Simulation summary

| Formula | Symmetry | Case | Theory | D(E) averaged from about 0.2 eV below to about 0.2 eV above EF [states/eV per atom] |
|---|---|---|---|---|
| RhCoAl₂ (110) surface | No. 225 | 4.1 Å film | MS-B86bl | 0.767 |
| RuNi5Al6 | Cmmm | (010) surface, 18.4 Å film | DFT-LDA | 0.485 |